Computed values

compound, case, theory, entropy relative to the separated reactants at 298 K and 1 bar [J/(mol K)], Al–O distance for the extra bond between the two reactants [angstrom], Mayer bond order of the extra aluminum–oxygen bond connecting the two reactant fragments, Hirshfeld charge of the first reactant fragment [e], net unpaired spin population on the atoms from the first reactant
the product complex of the gas-phase abstraction AlH(CH3)2 + O → AlH(CH2)(CH3) + OH, triplet, ωB97X-D3(BJ), -93.7, 1.72, 1.16, 0.42, 1.96